First-principles data

compound	symmetry	functional	remark	E_f [eV atom⁻¹]	measured
Nb5S4	I4/m	LDA	doubtful: it includes the strain energy of another functional's geometry	-1.1	-
orthorhombic GeS	Cmcm	PET-OMat-S (machine-learned potential)	doubtful: it includes the strain energy of another functional's geometry	-0.2	GeS (orthorhombic, Pnma): formation enthalpy -69 kJ/mol
orthorhombic KLuSeTe	Pmm2	PBE	-	-1.3	-
MgBi2CrO6	R3	PBE+U	-	-2.1	-